{"formula": "amorphous In-Ga-O with In:Ga = 3:1", "case": "O atom (bonded to 4 In; 2.64 Å from the defect) at interstitial H (charge -1; as H on metal; nearest metals In at 1.8 Å, In at 1.9 Å, In at 3.0 Å, In at 3.1 Å and In at 3.1 Å)", "xc": "DFT (r2SCAN)", "remark": "not checked against measurements; a learned potential made the glass; usually not the lowest form at this charge; without the cell's charged background, about 0.2 eV higher per unit of positive charge; with the core hole its sign may differ", "initial-state O 1s binding-energy shift (relative to its element's mean in the defect-free film) [eV]": 0.04, "initial-state O 1s binding-energy shift (relative to the same atom without the defect) [eV]": -0.21}
{"formula": "a-InGaZnO (In:Ga:Zn = 1:1:2)", "case": "O atom (bonded to 1 In, 1 Ga and 1 Zn; to 1 In, 1 Ga and 2 Zn without the defect; 2.44 Å from the defect) at an O vacancy holding one H (charge +1; as H on metal; the missing O was bonded to 1 In and 2 Zn; nearest metals Zn at 1.9 Å, Zn at 1.9 Å, In at 2.8 Å, Ga at 3.2 Å and Ga at 3.4 Å)", "xc": "DFT (r2SCAN)", "remark": "such values missed their lab check; a learned potential made the glass", "quadrupole coupling C_Q of ¹⁷O [MHz]": 4.67, "field-gradient asymmetry η": 0.74}
{"formula": "breaking of the Hf-O bond of HfF₃-OSi(OH)₃ by water in aqueous solution (a model cluster for hafnium silicate)", "case": "3 further explicit waters, in pure water, hydrolysis", "xc": "ωB97M-V/SMD//B3LYP-D4", "remark": "this method missed its lab check; the metal has fewer neighbors than in many solids, so may react far more easily than its film; the metal may hold too few waters; ωB97M-V's barriers on metals are below measured ones; forms with a further bridge, which can be much lower, were left out", "gas-phase electronic part of the Gibbs energy barrier at 25 °C [kJ/mol]": 4.9, "continuum solvation part of the Gibbs energy barrier at 25 °C [kJ/mol]": 52.6, "zero-point part of the Gibbs energy barrier at 25 °C [kJ/mol]": -2.4, "thermal enthalpy part of the Gibbs energy barrier at 25 °C [kJ/mol]": -2.1, "entropic (-TΔS) part of the Gibbs energy barrier at 25 °C [kJ/mol]": 5.3}
{"formula": "Pca2_1 Hf₀.₅Zr₀.₅O₂ (100) slab in vacuum (6 cation layers)", "case": "polar axis c, Hf and Zr in alternate planes, with 1 × (O replaced by 2 Cl) on each face per 26 Å² cell", "xc": "r2SCAN+rVV10", "remark": "not checked against measurements; the k-mesh can miss a band edge", "electron affinity (from the bulk band edge, polarization's positive face) [eV]": 3.81, "electron affinity (from the bulk band edge, polarization's negative face) [eV]": 4.36}
{"formula": "HfO2", "sg": "Pca21", "case": "Ti on Hf's site next to interstitial H, in its lowest form at each charge", "xc": "DD-r2SCAN", "remark": "not checked against measurements", "relaxation volume (charge -2, Fermi level at the valence band top) [Å³]": 3.3, "relaxation volume (charge -2, Fermi level at the conduction band bottom) [Å³]": -0.4}
{"formula": "(Li, Ta) co-doped layered hexagonal GaN with 16.7% Li and 16.7% Ta on the cation sites, layers held flat", "case": "stress-free, one quasi-random Ga32Li8Ta8N48 cell", "xc": "r2SCAN+rVV10", "remark": "not checked against measurements", "lattice constant a [Å]": 3.383, "lattice constant c [Å]": 4.570}
{"formula": "(Ca, Ti) co-doped layered hexagonal AlN with 16.7% Ca and 16.7% Ti on the cation sites, layers held flat", "case": "clamped to the wurtzite phase's (0001) plane at +2% biaxial strain, one quasi-random Al32Ca8Ti8N48 cell", "xc": "r2SCAN+rVV10", "remark": "not checked against measurements", "lattice constant a [Å]": 3.315, "lattice constant c [Å]": 4.453}
{"formula": "gas-phase conversion of HfCl₃F to HfCl₄ via protonolysis by HCl with release of HF", "xc": "transition-state theory with Eckart tunneling on PBE0-D3(BJ)//ωB97X-D3(BJ)", "remark": "the same calculation in ωB97M-V missed its lab check on rates", "log10 of the rate constant in cm³ molecule⁻¹ s⁻¹ (100 °C, high-pressure limit)": -15.8, "log10 of the rate constant in cm³ molecule⁻¹ s⁻¹ (200 °C, high-pressure limit)": -15.3, "log10 of the rate constant in cm³ molecule⁻¹ s⁻¹ (300 °C, high-pressure limit)": -14.9, "log10 of the rate constant in cm³ molecule⁻¹ s⁻¹ (400 °C, high-pressure limit)": -14.6}